Q: What does r²SCAN+rVV10 give for Rb2AgVSe4 (Fddd) (at 300 K)?
A: The median speed (heat carriers along the worst direction) is 0.89 km/s and the median lifetime (heat carriers along the worst direction) is 5.7 ps.

Q: What does r²SCAN+U give for Mn3Cd2O8 (C2/m)?
A: The net moment is 0.69 μB/atom.

Q: What does HSE06 + SOC give for half-Heusler AlLiSi?
A: The undoped conductivity over relaxation time (300 K) is 0.00035 ×10¹⁸ per Ω m s, the undoped conductivity over relaxation time (600 K) is 0.10 ×10¹⁸ per Ω m s and the undoped conductivity over relaxation time (900 K) is 0.86 ×10¹⁸ per Ω m s.

Task: estimate the HSE06 + SOC result for valence-band holes in SnHgCu2SeS3 (Cm).
Answer: Seebeck coefficient at 600 K (doping 1e+18 per cm³) 636 μV/K, Seebeck coefficient at 600 K (doping 1e+19 per cm³) 455 μV/K, Seebeck coefficient at 600 K (doping 1e+20 per cm³) 266 μV/K and Seebeck coefficient at 600 K (doping 1e+21 per cm³) 110 μV/K